{"formula": "orthorhombic Au2(SeO3)2(SeO4)", "sg": "Cmc21, #36", "case": "N_O defect", "xc": "the study of a defect (r²SCAN+rVV10, against HSE06's band edges)", "defect's formation energy in mid-gap, under the growth that favours it [eV]": 2.67}
{"formula": "hexagonal Bi2Ge3O9", "sg": "P63/m, #176", "case": "Pb_Bi defect", "xc": "the study of a defect (r²SCAN, against HSE06's band edges, with one trapped carrier's self-interaction removed)", "defect's formation energy in mid-gap, under the growth that favours it [eV]": 0.33}
{"formula": "cubic Ga7AlAs8", "sg": "F-43m, #216", "case": "Ni_Ga defect", "xc": "the study of a defect (r²SCAN, against HSE06's band edges)", "defect's formation energy in mid-gap, under the growth that favours it [eV]": 1.13, "defect's formation energy in mid-gap on its cheapest site, under the growth that favours it [eV]": 1.13}
{"formula": "Sr2Ti3O8", "sg": "C2/m", "case": "Sc on Ti's site", "xc": "the study of a defect (r²SCAN, against HSE06's band edges, with one trapped carrier's self-interaction removed)", "defect's formation energy in mid-gap, under the growth that favours it [eV]": 0.52}
{"formula": "CuAu-I ordered InGaAs2", "sg": "P-4m2", "case": "Pd on In's site", "xc": "the study of a defect (r²SCAN+rVV10, against HSE06's band edges)", "defect's formation energy in mid-gap, under the growth that favours it [eV]": 1.84}
{"formula": "La3Al5O12 garnet", "case": "Au_i defect", "xc": "the study of a defect (r²SCAN, against HSE06's band edges)", "defect's formation energy in mid-gap, under the growth that favours it [eV]": 4.63, "mid-gap cost of interstitial Au from its element [eV]": 4.63}
{"formula": "monoclinic Zn2WO4", "sg": "C2/c, #15", "case": "Ag_Zn defect", "xc": "the study of a defect (r²SCAN, against HSE06's band edges)", "defect's formation energy in mid-gap, under the growth that favours it [eV]": 0.75, "defect's formation energy in mid-gap on its cheapest site, under the growth that favours it [eV]": 0.75}
{"formula": "Si(CN2)2", "sg": "Pn-3m", "case": "interstitial Se", "xc": "the study of a defect (r²SCAN, against HSE06's band edges)", "defect's formation energy in mid-gap, under the growth that favours it [eV]": 2.25, "interstitial's formation energy in mid-gap, from its element [eV]": 2.25}
{"formula": "tetragonal AgCuHgGeTe4", "sg": "I-4, #82", "case": "Al_i defect", "xc": "the study of a defect (r²SCAN, against HSE06's band edges)", "defect's formation energy in mid-gap, under the growth that favours it [eV]": 1.98, "interstitial's formation energy in mid-gap, from its element [eV]": 0.61}
{"formula": "CuAu-ordered InGaSb2", "sg": "P-4m2, #115", "case": "Ga_In defect", "xc": "the study of a defect (r²SCAN+rVV10, against HSE06's band edges)", "defect's formation energy in mid-gap, under the growth that favours it [eV]": -0.02}
{"formula": "trigonal molybdenum sulfide selenide", "sg": "P-3m1, #164", "case": "substitutional vanadium on the molybdenum site", "xc": "the study of a defect (r²SCAN+rVV10, against HSE06's band edges)", "defect's formation energy in mid-gap, under the growth that favours it [eV]": -0.17}
{"formula": "cubic Ga8SbAs7", "sg": "F-43m, #216", "case": "Cl_i defect", "xc": "the study of a defect (r²SCAN, against HSE06's band edges)", "defect's formation energy in mid-gap, under the growth that favours it [eV]": 3.23, "interstitial's formation energy in mid-gap, from its element [eV]": 1.63}
{"formula": "diamond-cubic germanium", "case": "Fe_i defect", "xc": "the study of a defect (r²SCAN, against HSE06's band edges)", "defect's formation energy in mid-gap, under the growth that favours it [eV]": 2.65, "interstitial's formation energy in mid-gap, from its element [eV]": 2.55}
{"formula": "zinc-blende CdSe", "sg": "F-43m", "case": "interstitial H", "xc": "the study of a defect (r²SCAN, against HSE06's band edges)", "defect's formation energy in mid-gap, under the growth that favours it [eV]": 1.38}
{"formula": "BaSrO2", "sg": "R-3m", "case": "interstitial Br", "xc": "the study of a defect (r²SCAN, against HSE06's band edges)", "defect's formation energy in mid-gap, under the growth that favours it [eV]": 5.09}
{"formula": "orthorhombic Ba3ScBi3", "sg": "Cmce, #64", "case": "Zn_Sc defect", "xc": "the study of a defect (r²SCAN+rVV10, against HSE06's band edges, with one trapped carrier's self-interaction removed)", "defect's formation energy in mid-gap, under the growth that favours it [eV]": 0.41, "defect's formation energy in mid-gap on its cheapest site, under the growth that favours it [eV]": 0.41}